r²SCAN run on Sr3VSb3 in P2_1/c finished: volume = 34.8 Å³ per atom
r²SCAN run on Ca2WAl in Pmma finished: volume = 29.3 Å³ per atom
r2SCAN+rVV10 run on BiMoO3 in Fd-3m finished: volume = 13.9 Å³ per atom
r²SCAN run on ZrCo2Rh5 in P4/mmm finished: volume = 14.0 Å³ per atom
r2SCAN+rVV10 run on PbYO in R-3m, non-spin-polarized finished: volume = 21.7 Å³ per atom
r²SCAN run on CaCrAs in P4/nmm finished: volume = 20.9 Å³ per atom
r2SCAN+rVV10 run on Mn2CrSbS6 in P-3m1 finished: volume = 18.9 Å³ per atom
r²SCAN run on Mg2Zn2SiN4 in Pbca finished: volume = 11.8 Å³ per atom
r²SCAN run on AuPO3 in Pnna finished: volume = 18.5 Å³ per atom
r2SCAN+rVV10 run on ZnSnSe2 in P2_1/m finished: volume = 25.0 Å³ per atom
r2SCAN+rVV10 run on CoScVS4 in C2/m finished: volume = 18.8 Å³ per atom
r2SCAN+rVV10 run on InSnSiN3 in P6_3 finished: volume = 15.4 Å³ per atom
r2SCAN+rVV10 run on As9F in P-3 finished: volume = 29.6 Å³ per atom
r2SCAN+rVV10 run on ordered Mg0.25Cd0.75Te in P-43m finished: volume = 34.3 Å³ per atom
r²SCAN run on Cr2ZnGe in P2_13, non-spin-polarized finished: volume = 12.8 Å³ per atom
r²SCAN run on Re2BeSi3 in Amm2 finished: volume = 12.3 Å³ per atom